Computed values

r²SCAN predicts that the Y-Ag-Ga compound Y2AgGa2 [#12] has a CIE 1976 lightness of 73, a CIELAB a* of 4, a yellowness (b*) of 7 and a C* value in CIELAB color space of 8.